{"formula": "Si₂Sb₂Te₃Se₃", "sg": "P1", "xc": "rVV10", "conduction-band effective mass [m_0]": 0.12}
{"formula": "NbAlO₄", "sg": "I4₁md", "xc": "DFT (PBEsol)", "conduction-band effective mass [m_0]": 1.63}
{"formula": "KCsSb₂STe₂Se", "sg": "P1", "xc": "TPSS", "conduction-band effective mass [m_0]": 0.74}
{"formula": "Au₂MgSiTe₄", "sg": "I4̄2m", "xc": "mBJ", "conduction-band effective mass [m_0]": 0.08}
{"formula": "GaAl₇P₃As₄Sb", "sg": "Pm", "xc": "PBEsol+D3", "conduction-band effective mass [m_0]": 0.30}
{"formula": "Ba₄SSe₃", "sg": "P4/mmm", "xc": "r2SCAN meta-GGA", "remark": "doubtful", "conduction-band effective mass [m_0]": 0.43}
{"formula": "Ba2YTaO6", "sg": "C2/m", "xc": "vdW-DF-cx", "conduction-band effective mass [m_0]": 0.61}
{"formula": "LiTiPdGa", "sg": "F-43m", "xc": "HSE06 hybrid DFT", "conduction-band effective mass [m_0]": 1.68}